At the r²SCAN-L level, the (101̄0) PdAg₃ surface (P6₃/mmc) (9.8 Å film) (remark: doubtful) shows a D(E) averaged from about 0.2 eV below to about 0.2 eV above E_F of 0.338 states/eV per atom.
At the PBEsol level, the (1 1 0) Co₄ZnGa₃ surface (P4/mmm) (4.0 Å film) shows a D(E) averaged from about 0.2 eV below to about 0.2 eV above E_F of 1.280 states/eV per atom, a spin polarization near E_F of -64.80 % and a highest spin magnetic moment among all atomic sites of 1.351 μB.
At the PBEsol level, the (101̄0) Ca₂Cu₃Ge surface (P6₃/mmc) (13.8 Å film) shows a D(E) averaged from about 0.2 eV below to about 0.2 eV above E_F of 0.518 states/eV per atom.
At the optB88-vdW level, the (110) surface of TiPt2Cu (P4/mmm) (4.6 Å film) shows a D(E) averaged from about 0.2 eV below to about 0.2 eV above E_F of 0.414 states/eV per atom.